Calculated properties

Ca2Cu7Ga (space group P-4m2) was studied in DFT-r2SCAN, where its real permittivity ε′ at 633 nm equals -15 and its ε2 at 633 nm equals 8.7. Within r²SCAN+rVV10 shifted to the HSE06 gap, Rb₃NaCe₂Se₆ (space group C2/m) is found to have a long-wavelength refractive index of 2.37, an optical dielectric constant of 5.61, an optical constant n at 589 nm of 2.99, an optical anisotropy Δn in the long-wavelength limit of 0.205, a birefringence at 589 nm of 0.655 and a threshold energy for direct absorption of 1 per micrometer of 2.16 eV. Within r²SCAN shifted to the HSE06 gap, RbNaTiF₆ (space group P312) is found to have a threshold energy for direct absorption of 1 per micrometer of 7.35 eV, a calculated blueshift of the absorption onset from the bandgap of 0.02 eV, a threshold energy for direct absorption of 10 per micrometer of 7.68 eV, a direct absorption coefficient at 589 nm of 0.00 per μm and a maximum theoretical PV efficiency for a 0.5-micrometer-thick absorber (direct absorption only) of 0.0 %. Within r²SCAN+U, EuMn(CO₃)₂ (space group R-3) is found to have a DOS effective mass md* of the conduction band of 1.5 m_0, a NC (300 K) of 4.4e+19 per cm³, a splitting between the lowest CB and the next like-spin CB of 0.12 eV, an energy offset to the CBM of the other spin channel of 0.03 eV and an E(VB) − E(VB−1) in the spin channel of the valence-band maximum of 0.00 eV. Within r²SCAN shifted to the HSE06 gap + SOC, NpO₃F₂ (space group C2/m) is found to have a long-wavelength refractive index of 2.05, an optical dielectric constant of 4.21, an optical constant n at 589 nm of 2.35, an optical anisotropy Δn in the long-wavelength limit of 0.879, a birefringence at 589 nm of 1.350 and a threshold energy for direct absorption of 1 per micrometer of 1.93 eV. Fr₂AgAmI₆ (space group Fm-3m) was studied in r²SCAN+rVV10, where its I 5p-band center vs. EF (occupied states) equals -2.02 eV. Within DFT-r2SCAN, NiCu₄ZnAl₂ (space group P4/mmm) is found to have a bulk modulus B of 151 GPa. Within r²SCAN+rVV10, CsUS₃ (space group P6₃/mmc) is found to have a calculated minimum direct band gap of 0.89 eV and a calculated band gap with SOC of 0.76 eV.